compound  space group  functional  remark  enthalpy of formation [eV/atom]
Ni2Al  P-3m1  SevenNet-l3i5 (machine-learned potential)  -  -0.5
ZrTa$_{7}$Si$_{8}$  No. 47  r²SCAN  -  -0.3
Ba$_{2}$BiTaO$_{6}$  No. 148  GGA-PBEsol  -  -2.6
CdIn2SiO6  I4/m  r²SCAN  doubtful: it includes the strain energy of another functional's geometry  -1.7